Computed values

r2SCAN+rVV10//rev-vdW-DF2 gives the reaction W((CH3)3CN)2(N(CH3)2)2(g) + CH3CH2OH(g) → W(s) + 2 CH3NCH2(g) + CH3CHO(g) + 2 CH3CN(g) + 4 CH4(g) (remark: this method missed its lab check, putting depositions too far uphill) a reaction energy (electronic) of 4.07 eV, a ΔG_rxn (200 °C, each gas at 1 bar) of -1.74 eV, a ΔG_rxn (300 °C, each gas at 1 bar) of -2.80 eV and a ΔG_rxn (400 °C, each gas at 1 bar) of -3.85 eV.